- F at a Σ = 11 (113)[1-10] symmetric tilt GB in body-centred cubic Mo, solute in its most stable interstitial site, area per solute 0.99 nm²: r²SCAN (remark: this method missed its lab check) energy change on moving the solute from a substitutional site in bulk Mo to the segregation site -2.75 eV